First-principles data

crystal & system & method & remark & result \\
\hline
gaseous Ga(O2CH)3 & name: tris(formato)gallium & B2GP-PLYP-D3(BJ)//ωB97X-D3(BJ) & not checked against measurements & vertical ionization energy 11.42 eV; adiabatic ionization energy (the cation is rearranged) 10.33 eV; adiabatic electron affinity (the anion is rearranged) 0.98 eV; anion vertical detachment energy (the anion is rearranged) 3.53 eV \\
loss of one F atom from adsorbed MoF$_4$ to the Mo(321) surface, leaving MoF$_3$* and F* & - & harmonic transition-state theory on optB88-vdW//rev-vdW-DF2 & the same calculation in rev-vdW-DF2 missed its lab check on barriers & log10 of the forward rate constant in s⁻¹ (200 °C) 11.6; log10 of the forward rate constant in s⁻¹ (300 °C) 11.9; log10 of the forward rate constant in s⁻¹ (400 °C) 12.0; log10 of the backward rate constant in s⁻¹ (300 °C, per site at unit coverages) 5.6 \\
amorphous In-Ga-Zn oxide (In:Ga:Zn = 3:1:2) & O atom (of a hydroxyl; neighbours Zn at 1.97 Å (which has 5 O), In at 2.31 Å (5 O), In at 2.34 Å (5 O); H at 0.998 Å; 1.0 Å from the defect) at interstitial H (charge +1; as a hydroxyl; nearest metals Zn at 2.3 Å, Zn at 2.3 Å, In at 2.6 Å, In at 2.9 Å and In at 3.0 Å), 1 eV broadening, energy scale calibrated to ZnO's measured peak & r2SCAN with half a core hole & such values missed their lab check; a learned potential made the glass & onset of the O K-edge absorption (where the cross-section reaches 0.25 Mb) 533.08 eV; centroid of the O K-edge absorption (over 528 to 548 eV) 539.93 eV; peak energy of the O K-edge absorption (1st of 4 peaks) 536.9 eV; peak energy of the O K-edge absorption (2nd of 4 peaks) 539.7 eV; peak energy of the O K-edge absorption (3rd of 4 peaks) 541.2 eV; peak energy of the O K-edge absorption (4th of 4 peaks) 545.9 eV \\
Ti_Al substitution in the TiN(001)/amorphous Al$_2$O$_3$/TiN(001) sandwich & interface 1, 2.0 Å from the electrode's outermost plane, site with 4 O neighbours, 8.6×10¹³ per cm² & HSE06 & one site in one model; the defect moves or rebonds away from this site & number of Bader electrons that the electrode gains from the defect -0.05; Bader charge of the Ti atom 1.99 e \\
low-density non-crystalline InGaZnO$_4$ (mass density 4.75 g/cm³) & Zn atom (neighbours O at 1.81, 1.86 and 2.03 Å; nearest metal In at 3.13 Å; 2.93 Å from the defect) at an O vacancy (charge +2; the missing O was bonded to 2 In, 1 Ga and 1 Zn; nearest metals Ga at 2.1 Å, In at 2.2 Å, In at 2.7 Å, Zn at 2.9 Å and Ga at 3.1 Å) & LAK ΔSCF on r2SCAN geometries & not checked against measurements; a learned potential made the glass; includes a lasting rearrangement of the glass; without the cell's charged background, about 0.2 eV higher per unit of positive charge & core-level Zn 2p binding-energy shift (relative to its element's mean in the defect-free film) 0.86 eV \\
amorphous SiO$_2$ with 4.1 OH/nm² & bis(cyclopentadienyl)ruthenium adsorbed on a full inhibitor layer of (dimethylamino)trimethylsilane (bound by SiMe3(NMe2) + H* → SiC3H9* + C2H7N; 2.8 per nm²), slab cell with a surface area of 1.45 nm² & r2SCAN+rVV10 & not checked against measurements; one patch of a glass that a learned potential made; the slab has a lower form & molecular adsorption energy (negative if bound) -0.54 eV \\
pristine ruthenium (0001) substrate & C atom (in C2H5; bonded to 3 H and C) of reacted EtI (split into C2H5 (on Ru) and I (on Ru)), at a coverage of 0.99/nm² & PBEsol ΔSCF on r2SCAN+rVV10 geometries & its lab check passed, but had no case like this; other products may be lower & core-level C 1s binding energy (from the Fermi level, calibrated to one measured line) 284.34 eV \\
Cl at the Σ11 (113)[1-10] symmetric tilt grain boundary in fcc Cu & one solute atom per 0.85 nm² & PBEsol & only its sign in r2SCAN was checked against measurements & Rice-Wang change in the work of separation per solute atom (negative if embrittling) (solute at its most stable site on either fracture surface) -3.40 eV \\
a-InGaZnO (In:Ga:Zn = 2:1:1) & In atom (neighbours O at 2.06, 2.14, 2.19, 2.28, 2.30 and 2.42 Å; nearest metal Zn at 3.03 Å), defect-free quenched configuration #4 & r²SCAN & not checked against measurements; a learned potential made the glass & initial-state In 1s binding-energy shift (relative to its element's mean in the defect-free film) 0.21 eV \\
gaseous CuCl(NMe3) & name: chloro(trimethylamine)copper & ωB97X-D3(BJ) & - & Cu-Cl distance 2.090 Å; Cu-N distance 1.965 Å; Cl-Cu-N angle 180 degrees \\
gaseous CoI3 & - & ωB97M-V//PBE0-D3(BJ) & spin-contaminated; a ground state's spin is unsure; the program warned about an electronic state & energy of the quintet relative to the triplet 20.9 kJ/mol \\
Ru/Ir(111) (single Ru adatom, 0.25 ML S) & - & transition-state theory on RPBE & not checked against measurements; functionals disagree on its spin; the added element's arrangement is assumed; the prefactor is assumed, and may be tenfold off & rate per path of hopping in the easiest direction (25 °C) 650000 s⁻¹; rate per path of hopping in the easiest direction (100 °C) 2.1e+07 s⁻¹; rate per path of hopping in the easiest direction (250 °C) 1.1e+09 s⁻¹; rate per path of hopping in the easiest direction (400 °C) 1.1e+10 s⁻¹ \\